First-principles data

r2SCAN+rVV10 predicts that cubic AlP (110)/rock-salt LiH (100), coincidence cell 2 has a work of interfacial separation of 0.638 J m-2, a closest atomic contact across the interface of 1.67 angstrom and a potential step due to the interface dipole of 1.77 eV.
r2SCAN+rVV10 predicts that antifluorite K2Te (110)/cubic Ge (110) has a work of interfacial separation of 0.605 J m-2, a closest atomic contact across the interface of 2.73 angstrom and a potential step due to the interface dipole of -2.20 eV.
r2SCAN+rVV10 with HSE06 band edges predicts that a cubic K2Pt (110)/cubic Dy2O3 (110) heterostructure (remark: 4f levels left out) has a valence band offset Ev(K2Pt) − Ev(Dy2O3) of 2.01 eV and a conduction band offset Ec(K2Pt) − Ec(Dy2O3) of -1.66 eV.
r2SCAN+rVV10 predicts that pyroxene-type BiGaO3 (001)/monoclinic As2Te3 (001) has a work of interfacial separation of 0.339 J m-2, a closest atomic contact across the interface of 2.44 angstrom and a potential step due to the interface dipole of 0.0634 eV.
r2SCAN+rVV10 gives cubic CsAu (110)/orthorhombic AgCuS (110), coincidence cell 2 a work of interfacial separation of 0.768 J m-2, a closest atomic contact across the interface of 2.50 angstrom and a potential step due to the interface dipole of -2.16 eV.
r2SCAN+rVV10 predicts that P-3m1 ZrS2(0001) on P63mc ZnO(0001)B, fit 2 has a work of interfacial separation of 0.650 J m-2 and a closest atomic contact across the interface of 2.26 angstrom.
r2SCAN+rVV10 gives bcc Ta (110)/cubic BAs (110) (remark: this method failed a lab check: work of separation) a work of interfacial separation of 4.09 J m-2.
r2SCAN+rVV10 gives bcc K (100)/rhombohedral MgCN2 (01-12) (remark: this method failed a lab check: work of separation) a work of interfacial separation of 0.275 J m-2.
r2SCAN+rVV10 with HSE06 band edges predicts that a monoclinic Ta2O5 (100)/rhombohedral MoS2 (0001) heterostructure has a valence band offset Ev(Ta2O5) − Ev(MoS2) of -3.02 eV and a conduction band offset Ec(Ta2O5) − Ec(MoS2) of 0.258 eV.
r2SCAN+rVV10 predicts that bcc Li (100)/cubic HoTe (100) has a work of interfacial separation of 0.739 J m-2, a closest atomic contact across the interface of 2.79 angstrom and a CPD of -0.235 eV.
r2SCAN+rVV10 predicts that fcc Pd (110)/2H-AgAlO2 (10-10) has a closest atomic contact across the interface of 2.11 angstrom and a potential step due to the interface dipole of 0.198 eV.
r2SCAN+rVV10 with HSE06 band edges gives fcc Pt (111)/rhombohedral Bi2Se3 (0001) (remark: this method failed a lab check: a barrier's change between two metals on one substrate) a hole injection barrier of 0.852 eV.
HSE06 with spin–orbit coupling predicts that ZnO/Mg0.125Cd0.25Zn0.625O, strained to ZnO (10−10) has a conduction band offset Ec(Mg0.125Cd0.25Zn0.625O) − Ec(ZnO) of -0.320 eV, a theoretical Eg(ZnO) of 2.47 eV and a theoretical Eg(Mg0.125Cd0.25Zn0.625O) of 2.12 eV.
r2SCAN+rVV10 with HSE06 band edges predicts that a tetragonal ZnP2 (001)/α-GaGeTe (0001) heterostructure has a valence band offset Ev(ZnP2) − Ev(GaGeTe) of -0.446 eV and a conduction band offset Ec(ZnP2) − Ec(GaGeTe) of 0.875 eV.
r2SCAN+rVV10 gives Fm-3m TiN(100) on I41/amd BaCu2O2(101), fit 2 (remark: this method failed a lab check: work of separation) a work of interfacial separation of 1.18 J m-2.
r2SCAN predicts that La8GeP5 (I-4) has a volumetric mass density of 5.93 g/cc, a signed distance to the hull of all other phases (positive above) of 42 meV per atom, a cohesive energy of the solid of 5.17 eV/atom and a total DOS at the Fermi energy of 0.97 per eV per atom.
r2SCAN+rVV10 gives Fm-3m Al(100) on R-3m CdCN2(01-12) (remark: this method failed a lab check: work of separation) a work of interfacial separation of 0.843 J m-2.
r2SCAN+rVV10 with HSE06 band edges gives monoclinic NbSb2 (10-1)/orthorhombic NdGaO3 (110) (remark: this method failed a lab check: a barrier's change between two metals on one substrate; 4f levels left out) an electron injection barrier of 2.02 eV and a hole injection barrier of 3.65 eV.
r2SCAN predicts that Nb3W/a-HfO2 (remark: a learned potential made the glass) has a vacuum work function of the separated metal slab of 3.81 eV and a work per unit area to separate the interface without relaxation of 3.20 J m-2.
r2SCAN+rVV10 gives C2/m Al2O3(100) on I41/a BaWO4(001) a work of interfacial separation of 0.839 J m-2, a closest atomic contact across the interface of 2.01 angstrom and a potential step due to the interface dipole of 0.746 eV.
r2SCAN+rVV10 with HSE06 band edges gives an orthorhombic Ag3PSe4 (010)/tetragonal CuInSe2 (101) heterostructure a valence band offset Ev(Ag3PSe4) − Ev(CuInSe2) of -0.343 eV and a conduction band offset Ec(Ag3PSe4) − Ec(CuInSe2) of 0.243 eV.
r2SCAN+rVV10 predicts that hexagonal CuS (0001)/c-BN (110) has a closest atomic contact across the interface of 2.04 angstrom.
r2SCAN predicts that the CdTe (001)/NbC interface has an energy per unit interface area of 1.08 J m-2.
r2SCAN+rVV10 gives chalcopyrite CuInTe2 (001)/cubic LaP (100) a work of interfacial separation of 0.989 J m-2, a closest atomic contact across the interface of 2.46 angstrom and a potential step due to the interface dipole of 2.04 eV.